Computed values

Ti4AuZnC2 (P-6m2, #187) by SevenNet-0 (machine-learned potential) (remark: without LO-TO splitting) → highest phonon wavenumber at q = 0 (without LO–TO splitting) 518 1/cm
In3Al2P2Sb3 (R3m), -1.5% uniaxial strain along [1-100] by r²SCAN (remark: without LO-TO splitting) → highest phonon wavenumber at q = 0 (without LO–TO splitting) 415 1/cm